Crystal & Method & Result \\
\hline
RbErS2(10-14) covered by PbSe(110) & r²SCAN+rVV10 & work of separation 0.47 J/m²; shortest distance across 2.92 Å; interface dipole 0.88 eV \\
TaNi2(001) covered by CoSi(100) & r²SCAN+rVV10 & work of separation 4.49 J/m²; shortest distance across 2.29 Å; contact potential -0.58 eV \\
CuPd(110) bonded to Ta-terminated tungsten carbide-type TaN(0001) & r²SCAN+rVV10 & work of separation 5.04 J/m²; work of adhesion (at most twice the metal's surface energy) 3.90 J/m²; contact angle 0 degrees; spacing 2.24 Å \\
Tl(0001) bonded to Al-terminated Nb2AlC(0001) & r²SCAN+rVV10 & work of separation 1.43 J/m²; work of adhesion (at most twice the metal's surface energy) 0.94 J/m²; contact angle 0 degrees; spacing 2.56 Å \\